transition-state theory on r2SCAN+rVV10 run on clean Si(001)-2×1, reaction NH3(g) → NH2* + H* (dissociative adsorption) at neighbouring atoms of two dimers in one row (bare Si and bare Si), 2.36 nm² cell (remark: this method missed its lab check on barriers; the path was followed in a higher electronic state) finished: common logarithm of the barrier-crossing frequency per free site, in s⁻¹, from the gas at 1 Torr and 1000 °C = 4.6, log10 k (s⁻¹) for barrier crossing from the adsorbed state, 400 °C = 5.9, log10 k (s⁻¹) for barrier crossing from the adsorbed state, 600 °C = 7.4, log10 k (s⁻¹) for barrier crossing from the adsorbed state, 800 °C = 8.4, log10 k (s⁻¹) for barrier crossing from the adsorbed state, 1000 °C = 9.1
transition-state theory on HSE06-D3(BJ)//r2SCAN+rVV10 run on amorphous SiO2 terminated with free OH groups at 1.4 per nm², etch step (*O)3SiF + HCl(g) → (*O)2SiClF + *OH (HCl breaking the Si-O back bond), at the Si that starts bonded to F at 1.58, O at 1.63, O at 1.63 and O at 1.65 Å, whose 1.65 Å bond breaks, 1.45 nm² cell (remark: r2SCAN+rVV10 missed its lab check on barriers; one patch of a glass that a learned potential made; one site of one small amorphous model; other bonds change too; the surface is metastable, as it has a lower form) finished: log10 of the elementary-step rate per free surface site in s⁻¹ from the gas at p = 1 Torr and T = 25 °C = -14.8, log10 of the elementary-step rate per free surface site in s⁻¹ from the gas at p = 1 Torr and T = 250 °C = -7.5, log10 of the elementary-step rate per free surface site in s⁻¹ from the gas at p = 1 Torr and T = 600 °C = -3.6, log₁₀ of the surface reaction rate constant k (s⁻¹) from the adsorbed state at 25 °C = -12.0, log₁₀ of the surface reaction rate constant k (s⁻¹) from the adsorbed state at 250 °C = -1.7, log₁₀ of the surface reaction rate constant k (s⁻¹) from the adsorbed state at 600 °C = 3.8
transition-state theory on ωB97M-V//r2SCAN+rVV10 with a CCSD(T) cluster correction run on H-terminated Si(001)-(2×1) with a subsurface Ge neighbour (one atom, just below the reaction site), reaction PH3(g) + H* → PH2* + H2(g) (exchange with a surface group; the two bonds swap partners) at a surface Si atom, 2.36 nm² cell (remark: not checked against measurements) finished: common logarithm of the barrier-crossing frequency per free site, in s⁻¹, from the gas at 1 Torr and 400 °C = -14.1, common logarithm of the barrier-crossing frequency per free site, in s⁻¹, from the gas at 1 Torr and 600 °C = -10.1, common logarithm of the barrier-crossing frequency per free site, in s⁻¹, from the gas at 1 Torr and 800 °C = -7.6, common logarithm of the barrier-crossing frequency per free site, in s⁻¹, from the gas at 1 Torr and 1000 °C = -5.8, log10 k (s⁻¹) for barrier crossing from the adsorbed state, 400 °C = -6.4, log10 k (s⁻¹) for barrier crossing from the adsorbed state, 600 °C = -2.2